Computed values

MoGe5N8 (Pm, no. 6), middle impurity pair
functional: DFT-r2SCAN
minimum distance between the two molybdenum atoms: 3.395 Å

MoZr5Hf2C4N4 (Cm, no. 8), dopants on mutually distant sites
functional: DFT-r2SCAN
minimum distance between the two molybdenum atoms: 4.102 Å